crystal, symmetry, method, result
monoclinic NbCo2B, P2_1/c, DFT-r2SCAN, density 8.54 g/cm³; energy above competing phases 47 meV/atom; cohesive energy 5.90 eV/atom; states at Fermi level 0.45 per eV per atom
C14 YMg2, P6_3/mmc, DFT-r2SCAN, density 2.92 g/cm³; energy above competing phases -6 meV/atom; cohesive energy 2.62 eV/atom; states at Fermi level 0.90 per eV per atom
orthorhombic TiTe5, Cmcm, vdW-DF-cx, density 6.19 g/cm³; energy above competing phases 8 meV/atom; states at Fermi level 0.23 per eV per atom
cubic HfOS, P2_13, DFT-r2SCAN, density 8.23 g/cm³; energy above competing phases -3 meV/atom; cohesive energy 6.88 eV/atom
monoclinic Hf8C4N3, C2/m, DFT-r2SCAN, density 13.07 g/cm³; energy above competing phases 0 meV/atom; cohesive energy 7.85 eV/atom; states at Fermi level 0.21 per eV per atom
Mn2Fe7, P-3m1, DFT-r2SCAN, density 7.39 g/cm³; energy above competing phases 104 meV/atom; cohesive energy 4.24 eV/atom; states at Fermi level 0.77 per eV per atom
orthorhombic Ir3Zn, Imm2, DFT-r2SCAN, density 18.99 g/cm³; energy above competing phases -2 meV/atom; cohesive energy 5.83 eV/atom; states at Fermi level 0.44 per eV per atom
Zr2Co6B, Fm-3m, DFT-r2SCAN, density 8.54 g/cm³; energy above competing phases 87 meV/atom; cohesive energy 5.35 eV/atom; states at Fermi level 0.36 per eV per atom
Hg2Cd2ZnTe5, I-4m2, r2SCAN+rVV10, density 6.61 g/cm³; energy above competing phases 11 meV/atom; cohesive energy 2.18 eV/atom
cubic Y3In5O12, Ia-3d, DFT-r2SCAN, density 6.24 g/cm³; energy above competing phases 105 meV/atom; cohesive energy 5.43 eV/atom
tetragonal Ba4Mg, I4/mmm, r2SCAN+rVV10, density 3.46 g/cm³; energy above competing phases 4 meV/atom; cohesive energy 2.17 eV/atom; states at Fermi level 0.79 per eV per atom
RhTe, P63/mmc, r2SCAN+rVV10, density 9.70 g/cm³; energy above competing phases 51 meV/atom; cohesive energy 4.52 eV/atom; states at Fermi level 0.57 per eV per atom
rhombohedral LuScN2, R-3m, DFT-r2SCAN, density 8.35 g/cm³; energy above competing phases 22 meV/atom; cohesive energy 6.59 eV/atom
monoclinic Ca2LaTaO6, Pc, DFT-r2SCAN, density 6.04 g/cm³; energy above competing phases -10 meV/atom; cohesive energy 6.74 eV/atom
tetragonal U2Co2In, P4/mbm, DFT-r2SCAN, density 12.56 g/cm³; energy above competing phases 97 meV/atom; cohesive energy 4.63 eV/atom; states at Fermi level 1.20 per eV per atom
orthorhombic Tm5Zn2Te2, Cmce, r2SCAN+rVV10, density 9.07 g/cm³; energy above competing phases 2 meV/atom; states at Fermi level 0.63 per eV per atom